{"formula": "Li2YLuS4", "sg": "I-4m2, No. 119", "xc": "SCAN", "calculated direct band gap [eV]": 2.391}
{"formula": "KRhSe2", "sg": "R-3m", "xc": "HSE06", "calculated direct band gap [eV]": 1.981}
{"formula": "Sn3O4", "sg": "Pbam, No. 55", "xc": "r2SCANh", "calculated direct band gap [eV]": 1.837}
{"formula": "ordered Mg0.2Zn0.4Hg0.4Te", "sg": "Cm, No. 8", "xc": "r²SCAN", "calculated direct band gap [eV]": 0.895}
{"formula": "ordered Mg0.2Cd0.8Te", "sg": "R3m, No. 160", "xc": "HSE06", "calculated direct band gap [eV]": 1.730}
{"formula": "TiRuAl2", "sg": "F-43m, No. 216", "case": "+2.25% biaxial strain in the (111) plane", "xc": "ωB97X", "calculated direct band gap [eV]": 4.389}
{"formula": "Pb3ZrTiSnO9", "sg": "Cm", "xc": "AM05", "calculated direct band gap [eV]": 2.849}
{"formula": "Hf2SnS4Se2", "sg": "P3m1", "case": "+1.5% biaxial strain in the (0001) plane, other dimensions held", "xc": "HSE06+D3(BJ)", "calculated direct band gap [eV]": 2.179, "median photon energy of the optical transitions [eV]": 5.699}